Computed values

| Formula | Symmetry | System | Theory | Remark | Result | experiment |
|---|---|---|---|---|---|---|
| Cu$_3$AuAl$_4$ | No. 123 | - | DFT (PBEsol) | - | atomic volume 13.7 Å³ per atom | - |
| CsH$_2$I | No. 59 | (001)-plane biaxial strain: +2.4% | DFT (r2SCAN) | - | maximum first-shell bond length around cesium 4.123 angstrom; strain along the (001) plane normal -1.742 % | - |
| Ga$_2$Al$_2$BP$_5$ | No. 160 | - | DFT (LDA) | - | atomic volume 18.2 Å³ per atom | - |
| PdNiGe | No. 129 | - | DFT (PBEsol) | - | E$_{form}$ -0.51 eV/atom | - |
| NaAlAsH | P63mc | -1% uniaxial strain along [11-20] | G0W0+BSE | - | index of refraction at 589 nm (excitons included) 2.795 | - |
| CdZn$_5$S$_4$Se$_2$ | No. 156 | - | DFT (r2SCAN) | - | ε(0) 9.0 | - |
| CsRbWF$_6$ | No. 156 | - | DFT (PBEsol) | - | bulk modulus 24 GPa | - |
| AlB2-type MgB2 | P6/mmm | - | DFT (PBEsol) | doubtful | electrical resistivity at 300 K 5.8 micro-ohm cm | resistivity = 10 μΩ cm (AlB2 type, 300 K, clean sample) |
| La$_2$PdCuGe$_2$ | No. 187 | uniaxial strain ∥ [1-100]: +2.4% | DFT (PBEsol) | - | atomic volume 22.0 Å³ per atom | - |
| SrS2 | Immm | - | r2SCAN+D3(BJ) | - | atomic volume 26.3 Å³ per atom | - |
| CaIr$_2$O$_6$ | No. 162 | - | MS-B86bl | doubtful | atomic volume 13.4 Å³ per atom | - |
| Ba$_4$TeSI$_2$ | No. 10 | - | DFT (r2SCAN) | - | lattice parameter a 8.364 angstrom; b-axis lattice constant 4.788 angstrom; c 8.557 angstrom; mass density 4.926 g cm⁻³; mean NN distance 3.316 angstrom; lattice parameter β (conventional cell) 108.7 degrees | - |